tetragonal LaAgOS [#129] / r2SCAN+rVV10 / static relative permittivity 23.1